trigonal PtPd₂F₉ [P321, trigonal]
functional: PET-MAD-S 1.6 (machine-learned potential)
remark: doubtful: the cell and its end members may not have kept one structure
ΔH_mix relative to PdF₃ (P321) and PtF₃ (P321): -21.96 meV/atom